{"formula": "Ti3Ge2", "sg": "P4/mbm", "xc": "optB86b-vdW", "density of states within about 0.4 eV of the Fermi energy [states/eV per atom]": 0.842}
{"formula": "Pr1 Sn3", "case": "slab model of the (111) surface, ≈8 Å thick, Sn → In substitution at the outermost Sn sites", "xc": "DFT (PBEsol)", "avg. NN distance rNN [angstrom]": 3.174, "geometric thickness (center to center of the outermost atoms) [angstrom]": 5.492, "distance from a substituent to the closest unsubstituted atom of the slab [angstrom]": 3.294}
{"formula": "InGa3Al2N4P2", "sg": "C2", "xc": "HSE06 hybrid DFT", "theoretical band gap [eV]": 0.63}
{"formula": "Ba1 Pd1 Sb2", "sg": "P21/m, #11", "case": "neutral vacant Pd site, 32-atom cell, μi = μi(pure element)", "xc": "HSE06 hybrid DFT", "remark": "doubtful: it includes the strain energy of another functional's geometry", "formation energy E_f [eV]": 1.74}
{"formula": "Cu9 Ga5 Y3 Zn1", "sg": "C2/c, #15", "case": "long dopant–dopant distance", "xc": "DFT-LDA", "density of states within about 0.4 eV of the Fermi energy [states/eV per atom]": 0.489}
{"formula": "Ni5 Pt6 Si1", "sg": "Cmmm, #65", "case": "(010)-oriented surface, film 11.5 angstroms in thickness", "xc": "r2SCAN+rVV10", "total magnetic moment per atom [Bohr magnetons per atom]": 0.47}
{"formula": "Ge1 Sb2 Te4", "sg": "R3m, #160", "case": "Ru dopant on a Sb site (site 2 of 2), substitution level 1/8", "xc": "rVV10", "remark": "doubtful", "total spin moment ms of the cell [μB]": 0.285, "highest spin magnetic moment among all atomic sites [μB]": 0.102}
{"formula": "Pu2SOF2", "sg": "P-4m2", "xc": "DFT (PBEsol)", "remark": "doubtful", "density of states within about 0.4 eV of the Fermi energy [states/eV per atom]": 1.611, "spin polarisation in the vicinity of the Fermi level [%]": 100}
{"formula": "RuO2", "sg": "P42/mnm", "case": "neutral O vacancy, 24-atom cell", "xc": "r2SCAN meta-GGA", "density of states within about 0.4 eV of the Fermi energy [states/eV per atom]": 0.627}
{"formula": "Zr4V8W4CN7", "sg": "Fmm2", "xc": "r2SCAN+SOC", "remark": "doubtful: it includes the strain energy of another functional's geometry", "ΔH_mix relative to ZrV2WN2 (Pmma) and ZrV2WC2 (Pmma) [meV atom⁻¹]": 2.006}
{"formula": "Be1 H1 Sb1 Sr1", "sg": "P3m1, #156", "case": "neutral Be interstitial, 72-atom cell, μi = μi(pure element)", "xc": "r2SCAN meta-GGA", "formation energy E_f [eV]": 3.75}
{"formula": "Au2 Sn3", "sg": "R-3c, #167", "xc": "r2SCAN meta-GGA", "density of states within about 0.4 eV of the Fermi energy [states/eV per atom]": 0.416}
{"formula": "Ca2 Cu2 Sr1", "sg": "P4/mbm, #127", "xc": "OFR2", "density of states within about 0.4 eV of the Fermi energy [states/eV per atom]": 0.704}
{"formula": "chalcopyrite CdSnAs2", "measured": "a = 6.093, c = 11.936 Å (chalcopyrite, 300 K)", "xc": "DFT (PBEsol)", "lattice constant a [angstrom]": 6.117, "unit-cell edge length c [angstrom]": 11.96}
{"formula": "Co1 H2 K1 O5 P1", "sg": "Pmn21, #31", "case": "Si dopant on a P site, substitution level 1/4", "xc": "DFT (PBEsol)", "total spin moment ms of the cell [μB]": 13, "highest spin magnetic moment among all atomic sites [μB]": 2.674}
{"formula": "Al1 Ca4 Zn1", "sg": "P4/mmm, #123", "case": "neutral vacant Zn site, 24-atom supercell", "xc": "r2SCAN meta-GGA", "mean outward displacement of first-shell atoms from the defect site [angstrom]": 0.014, "maximum host-atom displacement Δr_max [angstrom]": 0.014}
{"formula": "Al2 Cs2 O7 Sb2", "sg": "P-3m1, #164", "case": "(10-10)-oriented surface, film 9.9 angstroms in thickness", "xc": "HISS", "theoretical band gap [eV]": 2.61}
{"formula": "Mo1 Ta5", "sg": "P4/mmm, #123", "case": "(110)-oriented surface, film 9.2 angstroms in thickness", "xc": "DFT (PBEsol)", "vacuum work function [eV]": 4.81}
{"formula": "Bi1 Ga1 Sb2 Te6", "sg": "P1, #1", "case": "nanosheet, 2-layer slab", "xc": "HSE06 hybrid DFT", "remark": "doubtful: this k-mesh is coarse for a metal", "EA [eV]": 4.47}
{"formula": "Ca2 Ga1 Ir1 O6", "sg": "C2/m, #12", "case": "Ge dopant on a Ga site, substitution level 1/4", "xc": "PET-OMat-S (machine-learned potential)", "substitution energy [eV]": 0.23}
{"formula": "Pd2 W1", "sg": "Immm, #71", "case": "neutral vacant W site, supercell of 27 atoms, under palladium-rich conditions", "xc": "PET-OMat-S (machine-learned potential)", "formation energy E_f [eV]": 1.41}
{"formula": "Ag1 Cu4 Ti1", "sg": "F-43m, #216", "case": "neutral vacant Ti site, 24-atom cell, μi = μi(pure element)", "xc": "HSE06 hybrid DFT", "remark": "doubtful: it includes the strain energy of another functional's geometry", "formation energy E_f [eV]": 1.62}
{"formula": "CsRb2Ag3Sb2", "sg": "R-3m", "xc": "DFT (PBEsol)", "atomic volume [Å³/atom]": 33.2}
{"formula": "Co8 Hf1 Ru2 Zr1", "sg": "P-4m2, #115", "xc": "r2SCAN meta-GGA", "density [g/cm^3]": 10.18, "avg. NN distance rNN [angstrom]": 2.509, "average distance between Zr and its 16 nearest neighbours [angstrom]": 2.835, "average distance between Hf and its 16 nearest neighbours [angstrom]": 2.823}
{"formula": "Ca3SbBr3", "sg": "Pm-3m", "case": "neutral Sb interstitial, 28-atom cell, from the pure elements", "xc": "DFT (PBEsol)", "formation energy E_f [eV]": 2.67}
{"formula": "C2 Ge1 Pb1 Y6", "sg": "Fm-3m, #225", "xc": "SCAN", "density of states within about 0.4 eV of the Fermi energy [states/eV per atom]": 0.430}
{"formula": "Ge1 La8 S3 Se4", "sg": "R-3m, #166", "case": "neutral vacant La site (next to 3 S and 3 Se), 32-atom supercell", "xc": "r2SCAN meta-GGA", "density of states within about 0.4 eV of the Fermi energy [states/eV per atom]": 0.462}
{"formula": "Hg1 S8 Zn7", "sg": "P3m1, #156", "case": "neutral Hg-on-Zn antisite defect (site 4 of 7), 48-atom cell, μi = μi(pure element)", "xc": "PET-OMAD-S+D3(BJ) (machine-learned potential)", "formation energy E_f [eV]": 1.37}
{"formula": "Ge1 Ru2 Si1 Zr1", "sg": "I4mm, #107", "xc": "MACE-MPA-0 (machine-learned potential)", "E_form [eV atom⁻¹]": -0.59}
{"formula": "Au3 Cu1 Ti1 Zr1", "sg": "Imm2, #44", "xc": "r2SCAN meta-GGA", "average distance between Ti and its 10 nearest neighbours [angstrom]": 2.834}
{"formula": "Cr1 Mn1 O6 Y2", "sg": "P21/c, #14", "case": "neutral vacant Y site, 40-atom supercell", "xc": "HSEsol", "remark": "not the ground state; doubtful: the result may owe much to the strain of another method's geometry", "theoretical max. energy gap near EF [eV]": 0.650, "theoretical E_LUMO − E_HOMO [eV]": 0.258}
{"formula": "Ba2 Cr1 Mn1 O14 P4", "sg": "P1, #1", "xc": "SevenNet-0 (machine-learned potential)", "compression modulus [GPa]": 47}